{"compound": "VNiI2F", "space_group": "C2/m", "method": "PBEsol", "net magnetic moment μ [μB/atom]": 0.0}
{"compound": "CoIrCuAl", "space_group": "I-4m2", "method": "LDA", "net magnetic moment μ [μB/atom]": 0.3}
{"compound": "Mn3Te4", "space_group": "R-3m", "system": "on the lattice of Pt3Te4", "method": "rev-vdW-DF2", "net magnetic moment μ [μB/atom]": 0.7}
{"compound": "SmPdGa3", "space_group": "I-4m2", "method": "WC", "net magnetic moment μ [μB/atom]": 1.2}
{"compound": "EuNb2O6", "space_group": "P4/mmm", "method": "PBEsol", "net magnetic moment μ [μB/atom]": 0.7}
{"compound": "CrZn2Te3", "space_group": "Imm2", "method": "PBEsol", "net magnetic moment μ [μB/atom]": 0.7}
{"compound": "ScBi2FeO6", "space_group": "R3", "system": "+3% biaxial strain in the (0001) plane", "method": "mBJ", "net magnetic moment μ [μB/atom]": 0.5}
{"compound": "Ru4PtCu4Al3", "space_group": "Cm", "system": "+1% biaxial strain in the (001) plane", "method": "PBE", "net magnetic moment μ [μB/atom]": 0.1}
{"compound": "TaVMo2Se8", "system": "atomically thin sheet", "method": "LDA", "net magnetic moment μ [μB/atom]": 0.0}
{"compound": "MgMnO2", "space_group": "P3m1", "method": "WC", "remark": "not the ground state", "net magnetic moment μ [μB/atom]": 1.2}
{"compound": "Hg2Mn3O8", "space_group": "C2/m", "method": "PBEsol", "net magnetic moment μ [μB/atom]": 0.7}
{"compound": "Sr3MgFe2O6", "space_group": "P4/mmm", "method": "PBE", "net magnetic moment μ [μB/atom]": 0.5}
{"compound": "MnGeS2", "space_group": "C2/m", "method": "HSE06", "net magnetic moment μ [μB/atom]": 0.0}
{"compound": "MgMnSe2", "space_group": "P-4m2", "system": "at 1 GPa", "method": "PBE", "net magnetic moment μ [μB/atom]": 0.0}
{"compound": "GdIr4Sn12", "space_group": "Im-3", "method": "PBE+U", "net magnetic moment μ [μB/atom]": 0.4}
{"compound": "Mg2Mn2SeTe3", "space_group": "P3m1", "method": "WC", "remark": "not the ground state", "net magnetic moment μ [μB/atom]": 1.2}
{"compound": "Na2CoNiF6", "space_group": "C2", "method": "PBE+U", "net magnetic moment μ [μB/atom]": 0.0}
{"compound": "GdAu2", "space_group": "P6/mmm", "system": "at 3 GPa", "method": "rSCAN", "net magnetic moment μ [μB/atom]": 2.5}
{"compound": "Sr2HfMnO6", "space_group": "P4/mmm", "system": "-3% uniaxial strain along [001]", "method": "PBE+U", "remark": "not the ground state", "net magnetic moment μ [μB/atom]": 0.3}
{"compound": "LaTiAl2O6", "space_group": "R32", "method": "HSE06", "net magnetic moment μ [μB/atom]": 0.1}
{"compound": "LiCo3C", "space_group": "Pm-3m", "system": "spins ferromagnetic", "method": "PBE", "net magnetic moment μ [μB/atom]": 0.4}
{"compound": "rutile NiF2", "space_group": "P42/mnm", "system": "+0.8% biaxial strain in the (001) plane", "method": "PBE", "net magnetic moment μ [μB/atom]": 0.0}
{"compound": "Mg2Mn3O8", "space_group": "Pmn21", "method": "PBE+U", "net magnetic moment μ [μB/atom]": 0.7}
{"compound": "BaCoV3O8", "space_group": "R-3m", "method": "PBE+U", "net magnetic moment μ [μB/atom]": 0.5}